a-SiO$_{2}$ with F at an areal density of 4.1 × 10¹⁴ cm⁻², etch step (*O)3SiF + HF(g) → (*O)2SiF2 + *OH (HF breaking the Si-O back bond), cleavage of the 1.64 Å bond of the Si initially coordinated by F at 1.56 Å and O at 1.61, 1.62 and 1.64 Å, cell area 1.45 nm²; transition-state theory on HSE06-D3(BJ)//r²SCAN+rVV10 with a CCSD(T) cluster correction (remark: r2SCAN+rVV10 missed its lab check on barriers; one patch of a glass that a learned potential made; one site of one small amorphous model; the surface is metastable, as it has a lower form); log base 10 of the number of barrier crossings per second per open site from the gas at 25 °C and 1 Torr -16.9; log base 10 of the number of barrier crossings per second per open site from the gas at 250 °C and 1 Torr -8.6; log base 10 of the number of barrier crossings per second per open site from the gas at 600 °C and 1 Torr -4.1; common logarithm of the rate coefficient in s⁻¹ for crossing the barrier from the adsorbed state at 25 °C -10.8; common logarithm of the rate coefficient in s⁻¹ for crossing the barrier from the adsorbed state at 250 °C -1.2
H/Si(111) at a coverage of one H on every top-layer Si atom, etch step I2(g) → I (on a further Si) + I (on a further Si), with the surface's Si-Si parted, and Si-H formed (the first reaction of I2 near the Si-Si back bond of (*Si)3SiI), in-plane cell area of 1.15 nm²; transition-state theory on rev-vdW-DF2//r²SCAN+rVV10 (remark: r2SCAN+rVV10 missed its lab check on barriers; another bond may react more easily); log base 10 of the number of barrier crossings per second per open site from the gas at 25 °C and 1 Torr -6.9; log base 10 of the number of barrier crossings per second per open site from the gas at 250 °C and 1 Torr -2.9; log base 10 of the number of barrier crossings per second per open site from the gas at 600 °C and 1 Torr -0.6; common logarithm of the rate coefficient in s⁻¹ for crossing the barrier from the adsorbed state at 25 °C -2.6; common logarithm of the rate coefficient in s⁻¹ for crossing the barrier from the adsorbed state at 250 °C 4.1; common logarithm of the rate coefficient in s⁻¹ for crossing the barrier from the adsorbed state at 600 °C 7.6
Ge(111), with one H on each top Ge atom, etch step (*Ge)GeH2(OH) + HCl(g) → *GeH + GeH2Cl(OH)(g) (HCl breaking the last Ge-Ge back bond), 1.25 nm² cell; transition-state theory on HSE06-D3(BJ)//r²SCAN+rVV10 with a CCSD(T) cluster correction (remark: r2SCAN+rVV10 missed its lab check on barriers); log base 10 of the number of barrier crossings per second per open site from the gas at 25 °C and 1 Torr -23.1; log base 10 of the number of barrier crossings per second per open site from the gas at 250 °C and 1 Torr -12.1; log base 10 of the number of barrier crossings per second per open site from the gas at 600 °C and 1 Torr -6.1; common logarithm of the rate coefficient in s⁻¹ for crossing the barrier from the adsorbed state at 25 °C -19.0; common logarithm of the rate coefficient in s⁻¹ for crossing the barrier from the adsorbed state at 250 °C -5.7; common logarithm of the rate coefficient in s⁻¹ for crossing the barrier from the adsorbed state at 600 °C 1.4